Zr₃Co₂PtAl₃ (P-62m) by r2SCAN → DOS(EF) (with SOC) 0.52 per eV per atom, cohesive energy with SOC 5.37 eV atom⁻¹
KNa₂AsBr₆ (R3) by r²SCAN+rVV10 → convex hull distance ΔE_hull 57 meV atom⁻¹, E_coh 2.77 eV atom⁻¹, ρ 3.45 g/cm3
La₂CuZn₂ (C2/m) by r2SCAN → N_5d(EF) of La in states/(eV·La atom) 1.07, N_4f(EF) of La in states/(eV·La atom) 0.13, N_3d(EF) of Cu in states/(eV·Cu atom) 0.094, N_3d(EF) of Zn in states/(eV·Zn atom) 0.012
BaMo6Te8 (R-3) by r²SCAN+rVV10 → CIELAB lightness L* 70, redness (a*) -1, color parameter b* -3, CIE 1976 a,b chroma 3